DFT results

[transition-state theory on HSE06-D3(BJ)//r2SCAN+rVV10] methyl-terminated amorphous SiO2 with residual OH (2.8 Si-CH3 and 1.4 OH per nm²), a model of SiOCH, reaction OH* + OctSH → C8H17S* + H2O (OctSH = 1-octanethiol), A = 2.90 nm², P = 10 Pa (remark: r2SCAN+rVV10 missed its lab check on sticking probabilities; one patch of a glass that a learned potential made; the slab may have a lower form): lg(r_net / s⁻¹) per site, competing pathways excluded, T = 150 °C = -10.9, lg(r_net / s⁻¹) per site, competing pathways excluded, T = 250 °C = -9.5, lg(r_net / s⁻¹) per site, competing pathways excluded, T = 350 °C = -8.5, lg(r_net / s⁻¹) per site, competing pathways excluded, T = 450 °C = -7.8